Crystal, Symmetry, Method, Volume per atom [Å^3/atom]
CuBe2AlSe4, Pc, HSE06, 19.4